Formula & Theory & Binding energy between the layers [meV Å⁻²] & Interlayer distance d [angstrom] & Interfacial dipole step ΔV [eV] \\
\hline
2D heterostructure CH/WSi2N4 & r2SCAN+rVV10 & 16.9 & 2.70 & 0.0686 \\
2D heterostructure MoSe2/PdSe2 & r2SCAN+rVV10 & 16.1 & 3.36 & -0.0295 \\